First-principles data

Crystal, Symmetry, System, Method, Remark, Result, experiment
namansilite (NaMnSi2O6), -, -, GGA-PBEsol, doubtful, computed largest Eg near the Fermi energy 0.644 eV, -
cubic CeO2, -, -, HSE, -, computed largest Eg near the Fermi energy 3.624 eV; computed occupied-unoccupied gap 3.624 eV, band gap 3.2 eV (bulk)
BiSb3S6, No. 11, "Ge_Sb defect (site 1 of 3), 1 of 12 replaced", HSE, -, computed largest Eg near the Fermi energy 1.338 eV; computed occupied-unoccupied gap 0.000 eV, -
ZnMoO4, No. 13, "Se_Zn defect, 1 of 4 replaced", r2SCAN+D3(BJ), doubtful, computed largest Eg near the Fermi energy 1.768 eV, "undoped ZnMoO4 (wolframite, P2/c): band gap 3.22 eV"
Pb2TiSnO6, No. 146, "neutral v_Pb defect (site 1 of 2), supercell of 30 atoms", HSE, doubtful: it relaxed to a cell whose proportions differ from the given one's by over 8%, computed largest Eg near the Fermi energy 3.297 eV; computed occupied-unoccupied gap 3.297 eV, -
SrHfO3, No. 148, "neutral v_O defect, supercell of 30 atoms", mBJ, -, computed largest Eg near the Fermi energy 3.091 eV; computed occupied-unoccupied gap 2.522 eV, "undoped SrHfO3 (cubic perovskite, Pm-3m): band gap 6.1 eV"
Sb2Se3, -, "Te_Se defect (site 1 of 2) in a sheet, 1 of 18 replaced", HISS, -, computed largest Eg near the Fermi energy 1.879 eV; computed occupied-unoccupied gap 1.879 eV, -
double perovskite NaMgLaWO6, No. 12, "Li_Na defect, 1 of 4 replaced", r²SCAN, -, computed largest Eg near the Fermi energy 3.630 eV; computed occupied-unoccupied gap 3.630 eV, -
YSiTe3, -, "neutral v_Y defect in a sheet, supercell of 40 atoms", HISS, -, computed largest Eg near the Fermi energy 1.234 eV; total spin moment per cell 3 μB; maximum atom-resolved spin moment 0.289 μB, -
GeSi2, No. 69, -, HSE, -, computed largest Eg near the Fermi energy 0.618 eV; computed occupied-unoccupied gap 0.618 eV, -
NaIn2GaI4, No. 10, -, sX-LDA, -, computed largest Eg near the Fermi energy 1.515 eV; computed occupied-unoccupied gap 1.515 eV, -
CsCaN3O6, No. 146, -, HSE, -, computed largest Eg near the Fermi energy 4.780 eV; computed occupied-unoccupied gap 4.780 eV, -